Simulation summary

Within PBE0, the N–F complex (N(O)–F(i)) in IGZO (space group P2/m, No. 10) (ordered arrangement of the alloy atoms) (remark: N_O–F_i can rearrange into a lower defect; F_i can rearrange into a lower defect) is found to have a pairing energy for N(O) (q = 0) + F(i) (q = -1) -> (N(O)-F(i)) (q = -1) (> 0 is attractive) of -0.05 eV and a pairing energy for N(O) (q = -1) + F(i) (q = -1) -> (N(O)-F(i)) (q = -2) (> 0 is attractive) of -0.43 eV.